Calculated properties

We ran transition-state theory on optB88-vdW//r2SCAN+rVV10 on the reaction O-H* + Ru(EtCp)2 → O-Ru(EtCp)* + EtCpH (Ru(EtCp)2 = bis(ethylcyclopentadienyl)ruthenium) at a full inhibitor layer of benzotriazole (bound by benzotriazole + OH* → C6H4N3* + H2O; 2.1 per nm²), less one molecule per cell, on amorphous SiO2 with 4.1 OH per nm² (1.45 nm² cell, gas at 10 Pa) (remark: not checked against measurements; one patch of a glass that a learned potential made; the reference layer relaxed to a lower form; the slab has a lower form; with estimated vibrations) and found that its Arrhenius activation energy for reaction from the adsorbed state (250 °C) is 1.55 eV, its log10 of the first-order rate constant for reaction of the adsorbed species, in s⁻¹, at 250 °C is -1.3, its log10(k_rev/s⁻¹) at 250 °C is 6.5, its E_a for desorption of the gaseous product (Arrhenius, 250 °C) is 1.39 eV, its log10(k_des/s⁻¹) of the gaseous product at 250 °C is 1.7 and its log10 of the forward rate per site in s⁻¹ at 250 °C, ignoring the reverse reaction is -5.3.